First-principles data

compound & space group & theory & largest atomic moment [μB] & magnetisation [T] & lead of parallel spins over the best other order [meV per magnetic atom] \\
\hline
IrLuO$_4$ & Pnma, #62 & r2SCAN & 0.77 & 0.00 & -47 \\